Computed values

With hybrid DFT (HSE06), we obtain for a Sn dopant on a Zn site paired with a vacant Zn site in wurtzite zinc oxide (space group P63mc) (charge +1, spin 1/2, about C1 symmetry, nucleus: Zn with 4 O at 1.93 to 2.01 Å, 2.01 Å from the atom with the most spin) (remark: the isotropic part lacks core polarization) a principal ⁶⁷Zn hyperfine value (smallest in size) of -13.0 MHz, a principal ⁶⁷Zn hyperfine value (middle in size) of -18.7 MHz and a principal ⁶⁷Zn hyperfine value (largest in size) of -19.7 MHz.